DFT results

r2SCAN predicts that an O atom (bonded to 2 Ga; 2.50 Å from the defect) at interstitial H (charge -1; as H on metal; nearest metals In at 1.8 Å, In at 2.8 Å, Zn at 3.1 Å, Ga at 3.1 Å and Zn at 3.3 Å) in amorphous InGaZnO<sub>4</sub> generated with a cooling rate of 270 K/ps (remark: such values missed their lab check; a learned potential made the glass; usually not the lowest form at this charge; the sign means little, as η is near 1) has a quadrupole coupling C_Q of ¹⁷O of -5.07 MHz and a field-gradient asymmetry η of 1.